First-principles data

Calculations on Mn substituting for V in VNi3Se4 (space group P-43m) (1 in 4) with AM05 yield a density of states within about 0.4 eV of the Fermi energy of 0.860 states/eV per atom, a degree of spin polarisation around EF of -4.27 %, a total spin magnetic moment of the cell of 3.104 μ_B and a maximum local spin moment of 1.550 μ_B.

Calculations on Pd at the Ni position (Pd_Ni) (site 1 of 5) in Cr-Ni-Zn compound Cr3Ni12Zn (space group P4/mmm) (4.17% Pd-doped) with r2SCAN+rVV10 yield a density of states within about 0.4 eV of the Fermi energy of 1.090 states/eV per atom, a degree of spin polarisation around EF of 24.72 %, a total spin magnetic moment of the cell of 17.53 μ_B and a maximum local spin moment of 2.861 μ_B.

Calculations on the Ca-Ta-Pd compound CaTaPd6 (space group P4/mmm) with N12 yield a density of states within about 0.4 eV of the Fermi energy of 0.340 states/eV per atom.

With r2SCAN+SOC, we obtain for NiAl2 (space group I4/mmm) a density of states within about 0.4 eV of the Fermi energy of 0.370 states/eV per atom.

Calculations on Lu substituting for La in La2Cu2O5 (space group Pbam) (1 in 8) with HSE06 yield a density of states within about 0.4 eV of the Fermi energy of 0.193 states/eV per atom.

Calculations on C at the N position (C_N) (site 3 of 4) in hafnium zirconium nitride Hf6ZrN7 (space group C2/m) (1-in-21 replacement) with HSE03 yield a density of states within about 0.4 eV of the Fermi energy of 0.266 states/eV per atom.

With PBEsol, we obtain for Si at the Al position (Si_Al) (8-fold site) in Ir-Zn-Al compound Ir5ZnAl4 (space group P4/mmm) (1-in-16 replacement) a density of states within about 0.4 eV of the Fermi energy of 0.217 states/eV per atom.

Calculations on the Ca-Rh-In compound Ca2RhIn3 (space group R-3m) with vdW-DF-C09 yield a density of states within about 0.4 eV of the Fermi energy of 0.541 states/eV per atom.

With HSE06, we obtain for Si at the Sb position (Si_Sb) in yttrium iron antimonide Y6FeSb2 (space group P-62m) (1-in-6 replacement) (remark: doubtful: the cells may be in different spin or electronic states, so their differences needn't come from the stated change) a density of states within about 0.4 eV of the Fermi energy of 0.505 states/eV per atom, a degree of spin polarisation around EF of 1.11 %, a total spin magnetic moment of the cell of 6.608 μ_B and a maximum local spin moment of 3.235 μ_B.

Calculations on the Ba-Rh compound Ba2Rh (space group P-3m1) with PBEsol yield a density of states within about 0.4 eV of the Fermi energy of 0.655 states/eV per atom.

Calculations on the Ti-Ag compound Ti2Ag (space group I4/mmm) with OFR2 yield a density of states within about 0.4 eV of the Fermi energy of 0.786 states/eV per atom.

Calculations on the neutral Ge vacancy (V_Ge) (next to 5 Ge and 5 Mo) in ordered MoSi0.5Ge1.5 (space group Cm) (36-atom simulation cell) with HSE06 yield a density of states within about 0.4 eV of the Fermi energy of 0.314 states/eV per atom.

Calculations on the In-Sn-Bi compound In10Sn4Bi (space group I4/m) with PBEsol yield a density of states within about 0.4 eV of the Fermi energy of 0.405 states/eV per atom.

Calculations on a neutral Sc vacancy (next to 3 P and 3 S) in Sc6P2S3O (space group P-1) (36-atom cell) with HSE06 yield a density of states within about 0.4 eV of the Fermi energy of 0.293 states/eV per atom.

With r2SCAN, we obtain for Sb substituting for Ge in GeSi6C (space group Amm2) (1 in 4) a density of states within about 0.4 eV of the Fermi energy of 0.112 states/eV per atom.

Calculations on I at the Te position (I_Te) in ordered ScTe0.5Se0.5 (space group R3m) (7.69% I-doped) with r2SCAN+SOC yield a density of states within about 0.4 eV of the Fermi energy of 0.511 states/eV per atom.

With r2SCAN, we obtain for ordered Ag2Al0.75Ga0.25 (space group Cm) a density of states within about 0.4 eV of the Fermi energy of 0.262 states/eV per atom and a mixing energy relative to Ag2Al and Ag2Ga in the Cmmm structure of 2.906 meV per atom.

With PBEsol, we obtain for the neutral Al self-interstitial (Al_i) in Ba-Au-Al compound BaAuAl6 (space group P4/mmm) (32-atom simulation cell) a density of states within about 0.4 eV of the Fermi energy of 0.278 states/eV per atom.

With LDA, we obtain for Cd at the Sn position (Cd_Sn) in Pt-Pd-Sn compound Pt6PdSn (space group P4/mmm) (1-in-4 replacement) a density of states within about 0.4 eV of the Fermi energy of 1.055 states/eV per atom.

With PBEsol, we obtain for Be at the Si position (Be_Si) in fluorite-type CoSi2 (1-in-32 replacement) a density of states within about 0.4 eV of the Fermi energy of 0.416 states/eV per atom.

With WC, we obtain for YTiCu3Pd3 (space group Pm) a density of states within about 0.4 eV of the Fermi energy of 0.582 states/eV per atom.

Calculations on the neutral N vacancy (V_N) (next to 4 Ga) in Ga3BN2P2 (space group P3m1) (32-atom simulation cell) with HSE06 yield a density of states within about 0.4 eV of the Fermi energy of 0.082 states/eV per atom.

Calculations on Ti at the Ta position (Ti_Ta) (site 1 of 2) in 6R-TaS2 (1-in-8 replacement) with HSE06+D3(BJ) (remark: doubtful: the cells may differ in a second way, such as a distortion that only some of them made, so their differences needn't come from the stated change) yield a density of states within about 0.4 eV of the Fermi energy of 0.328 states/eV per atom.

With PBEsol, we obtain for Hg substituting for Ga in V3Mn4Ga (space group Pmmm) (1 in 4) (remark: doubtful) a density of states within about 0.4 eV of the Fermi energy of 0.676 states/eV per atom, a degree of spin polarisation around EF of -37.66 %, a total spin magnetic moment of the cell of 7.766 μ_B and a maximum local spin moment of 1.064 μ_B.

With PBEsol, we obtain for a neutral S vacancy in SnNi3S2Se2 (space group C2) (32-atom cell) a density of states within about 0.4 eV of the Fermi energy of 0.784 states/eV per atom.

Calculations on Al at the Zn position (Al_Zn) in Mg-Zn compound Mg5Zn (space group Pmmm) (1-in-12 replacement) with r2SCAN yield a density of states within about 0.4 eV of the Fermi energy of 0.363 states/eV per atom.

Calculations on a neutral Ca antisite on the La site (Ca_La) (site 1 of 4) in Ca-La-Y compound CaLa9Y2 (space group P4/mmm) (24-atom simulation cell) with TM yield a density of states within about 0.4 eV of the Fermi energy of 1.533 states/eV per atom.

With r2SCAN, we obtain for the barium lanthanum cobalt oxide Ba2La2Co4O11 (space group Pmmm) a density of states within about 0.4 eV of the Fermi energy of 0.400 states/eV per atom, a degree of spin polarisation around EF of -51.14 % and a maximum local spin moment of 2.400 μ_B.

Calculations on the cesium gallium phosphide CsGaP (space group Immm) with r2SCAN yield a density of states within about 0.4 eV of the Fermi energy of 0.198 states/eV per atom.

Calculations on the Nb-Ni compound NbNi7 (space group P-6m2) with LDA yield a density of states within about 0.4 eV of the Fermi energy of 1.419 states/eV per atom.

Calculations on a neutral Rh-on-Sc antisite in Sc3RhIn3Sn2 (space group P31m) (27-atom cell) with AM05 yield a density of states within about 0.4 eV of the Fermi energy of 0.446 states/eV per atom.

With r2SCAN, we obtain for the W-Ta-Mo-Al compound W3Ta2MoAl2 (space group Pm) (remark: doubtful: the average over energy may be far from the value at the Fermi level itself, and can even change the other way) a density of states within about 0.4 eV of the Fermi energy of 0.601 states/eV per atom.